{"compound": "GaP (F-43m) with 6.25% of the P atoms replaced by Ge (1.5×10²¹ cm⁻³)", "system": "periodically doped with neutral impurities, r2SCAN cell parameters from before doping, excluding SOC", "method": "HSE06 on r2SCAN geometries", "remark": "this method missed its lab check", "calculated change in the band gap (undoped host with as many holes in jellium) [eV]": 0.012, "optical effective mass (undoped host with as many holes in jellium) [m_e]": 0.475, "unscreened plasma energy (undoped host with as many holes in jellium) [eV]": 2.12}
{"compound": "MgZnO2 (Pmc2₁) with Sb replacing 3.12% of the Mg atoms, a dopant density of 6.6×10²⁰ cm⁻³", "system": "ordered alloy, periodically repeated neutral dopants, lattice constants fixed at the undoped r2SCAN values, no SOC", "method": "TASK on r2SCAN geometries", "remark": "the same calculation in HSE06 missed its lab check", "calculated change in the band gap (undoped host with as many electrons in jellium) [eV]": -0.048, "rise of the absorption edge (undoped host with as many electrons in jellium) [eV]": 0.652, "optical effective mass (undoped host with as many electrons in jellium) [m_e]": 0.456, "unscreened plasma energy (undoped host with as many electrons in jellium) [eV]": 1.41}
{"compound": "SiGe (space group F-43m) doped with 3.7×10²⁰ cm⁻³ Tl occupying 1.56% of the Si sublattice", "system": "ordered alloy, periodically repeated neutral dopants, lattice constants fixed at the undoped r2SCAN values, no SOC", "method": "LAK on r2SCAN geometries", "remark": "the same calculation in HSE06 missed its lab check", "calculated change in the band gap (undoped host with as many holes in jellium) [eV]": 0.007, "optical effective mass (undoped host with as many holes in jellium) [m_e]": 0.314, "unscreened plasma energy (undoped host with as many holes in jellium) [eV]": 1.27}
{"compound": "P63mc InN containing 2.0×10²¹ cm⁻³ of O_N substitutional defects (6.25% of N sites)", "system": "periodically doped with neutral impurities, r2SCAN cell parameters from before doping, excluding SOC", "method": "TASK on r2SCAN geometries", "remark": "the same calculation in HSE06 missed its lab check", "calculated change in the band gap (undoped host with as many electrons in jellium) [eV]": -0.103, "rise of the absorption edge (undoped host with as many electrons in jellium) [eV]": 2.265, "optical effective mass (undoped host with as many electrons in jellium) [m_e]": 0.525, "unscreened plasma energy (undoped host with as many electrons in jellium) [eV]": 2.29}
{"compound": "cubic ZnS (F-43m) with I at 6.25% of the S positions and a dopant density of 1.6 × 10²¹ /cm³", "system": "periodically doped with neutral impurities, r2SCAN cell parameters from before doping, excluding SOC", "method": "LAK on r2SCAN geometries", "remark": "the same calculation in HSE06 missed its lab check", "calculated change in the band gap (undoped host with as many electrons in jellium) [eV]": 0.001}
{"compound": "3C polytype of SiC (F-43m) in which boron substitutes for 1.56% of the silicon atoms (7.6×10²⁰ dopants per cm³)", "system": "periodically doped with neutral impurities, r2SCAN cell parameters from before doping, excluding SOC", "method": "TASK on r2SCAN geometries", "remark": "the same calculation in HSE06 missed its lab check", "calculated change in the band gap (undoped host with as many holes in jellium) [eV]": 0.021, "optical effective mass (undoped host with as many holes in jellium) [m_e]": 0.655, "unscreened plasma energy (undoped host with as many holes in jellium) [eV]": 1.26}
{"compound": "InGaZnO4 (R3m) with Tl on 11.1% of the Zn sites (1.4×10²¹ cm⁻³)", "system": "crystal with Ga and Zn in separate layers, periodic array of neutral dopants, at the undoped r2SCAN lattice, no spin-orbit coupling", "method": "r²SCAN", "remark": "the same calculation in HSE06 missed its lab check", "calculated change in the band gap (undoped host with as many electrons in jellium) [eV]": -0.002, "rise of the absorption edge (undoped host with as many electrons in jellium) [eV]": 1.354, "optical effective mass (undoped host with as many electrons in jellium) [m_e]": 0.465, "unscreened plasma energy (undoped host with as many electrons in jellium) [eV]": 2.01}
{"compound": "GaSb (F-43m) with Sn on 3.12% of the Ga sites (5.5×10²⁰ cm⁻³)", "system": "periodic array of neutral dopants, at the undoped r2SCAN+rVV10 lattice, no spin-orbit coupling", "method": "LAK on r2SCAN geometries", "remark": "the same calculation in HSE06 missed its lab check", "calculated change in the band gap (undoped host with as many electrons in jellium) [eV]": -0.005}
{"compound": "cubic BN (F-43m) with Be on 1.56% of the B sites (1.3×10²¹ cm⁻³)", "system": "periodic array of neutral dopants, at the undoped r2SCAN lattice, no spin-orbit coupling", "method": "r²SCAN", "remark": "the same calculation in HSE06 missed its lab check", "calculated change in the band gap (undoped host with as many holes in jellium) [eV]": 0.027, "optical effective mass (undoped host with as many holes in jellium) [m_e]": 0.704, "unscreened plasma energy (undoped host with as many holes in jellium) [eV]": 1.61}
{"compound": "Cl-doped rutile GeO2 (P42/mnm) with 2.08% of the O sites substituted (1.5×10²¹ cm⁻³)", "system": "periodically doped with neutral impurities, r2SCAN cell parameters from before doping, excluding SOC", "method": "HSE06 on r2SCAN geometries", "remark": "this method missed its lab check", "calculated change in the band gap (undoped host with as many electrons in jellium) [eV]": -0.132, "rise of the absorption edge (undoped host with as many electrons in jellium) [eV]": 1.462, "optical effective mass (undoped host with as many electrons in jellium) [m_e]": 0.455, "unscreened plasma energy (undoped host with as many electrons in jellium) [eV]": 2.13}